At the r²SCAN level, Ag1 Cu2 Zn3 (space group P4/mmm, No. 123) shows an imaginary dielectric function ε_2 (interband only) at 0.5 eV of 38, an imaginary dielectric function ε_2 (interband only) at 0.75 eV of 21, an imaginary dielectric function ε_2 (interband only) at 1 eV of 7.5, an imaginary dielectric function ε_2 (interband only) at 1.25 eV of 3.4, an imaginary dielectric function ε_2 (interband only) at 1.5 eV of 1.7 and an imaginary dielectric function ε_2 (interband only) at 2 eV of 0.79.
According to r²SCAN, Na2 S4 Sb1 Tm1 (space group P2/m, No. 10) has a conduction-band effective mass of 0.42 m_e.
According to r²SCAN, Fe5CoGe6 (space group P2/m) has a V_zz(Co) of -2.77 ×10²¹ V/m², a η_Q(Co) of 0.09, a Co NQCC (absolute value) of 28.2 MHz and a highest ν_NQR(Co) of 6.03 MHz.
According to r2SCAN+rVV10, Bi2 La4 N2 P1 (space group C2/m, No. 12) has an elastic stiffness C44 of 29.8 GPa, an elastic stiffness C55 of 10.4 GPa, an elastic stiffness C66 of 35.1 GPa, an elastic stiffness C15 of 10.2 GPa, an elastic stiffness C25 of 1.9 GPa and an elastic stiffness C35 of 2.6 GPa.
According to HSE06, C6H14CuN2O5 (space group C2/c) has a size of the largest magnetic moment inside any copper atomic sphere of 0.73 Bohr magnetons.
According to r²SCAN, Bi12O16F5 (space group P-1) has a bulk modulus of 50 GPa.
At the r2SCAN+rVV10 level, La3Pd2Sb4 (space group C2/m) shows a DOS at E_F of 0.33 per eV per atom.
According to r2SCAN+U+rVV10, C₁₄H₂₀MnN₂O₁₄ (space group P-1, No. 2) has a distance between the nearest hydrogen and oxygen atoms of 0.97 angstrom, a distance between the nearest hydrogen and carbon atoms of 1.08 angstrom, a distance between the nearest nitrogen and oxygen atoms of 1.22 angstrom, a distance between the nearest carbon and oxygen atoms of 1.25 angstrom, a shortest C–C distance of 1.38 angstrom and a distance between the nearest manganese and oxygen atoms of 2.17 angstrom.
At the r²SCAN level, As1 Ir1 O4 (space group I4₁md, No. 109) shows a V_zz(As) of 8.20 ×10²¹ V/m², a η_Q(As) of 0.55, an As NQCC (absolute value) of 61.7 MHz and a highest ν_NQR(As) of 32.4 MHz.
According to r²SCAN, Cr1 Ge2 Ti2 (space group P4/mbm, No. 127) has a magnetic moment per atom of 0.23 μB per atom.
According to r²SCAN, Ni5 Pd1 Ti6 (space group C2/m, No. 12) has a V_zz(Pd) of -5.34 ×10²¹ V/m², a η_Q(Pd) of 0.26, a Pd NQCC (absolute value) of 85.1 MHz and a highest ν_NQR(Pd) of 25.2 MHz.
At the r2SCAN+rVV10 level, K₂CaZr(C₂O₄)₄·8H₂O (space group I-4, No. 82) shows a Zr NQCC (absolute value) of 5.68 MHz and a highest ν_NQR(Zr) of 1.70 MHz.